Simulation summary

According to PBEsol, Zn₂Be₂TeSe₃ (space group Pm) has a static relative permittivity of 9.4. According to mTASK, CuF₃ (space group C2/m) has a largest local magnetic moment (spin contribution) of 1.115 Bohr magnetons.